DFT results

| crystal | case | functional | d_min(Al_molecule–Mo_surface) [Å] | d_min(Cl_molecule–Mo_surface) [Å] | precursor Al height above the top non-hydrogen atom of the undisturbed layer [Å] | Bader charge of the adsorbate [e] |
|---|---|---|---|---|---|---|
| pristine Mo(110) | AlCl3 adsorbed on a full inhibitor layer of (dimethylamino)trimethylsilane (bound by SiMe3(NMe2) → SiC5H14N* + ½ H2; 2.0 per nm²), less one molecule per cell,, supercell area of 1.54 nm² | r²SCAN+rVV10 | 2.64 | 2.59 | -2.4 | -0.76 |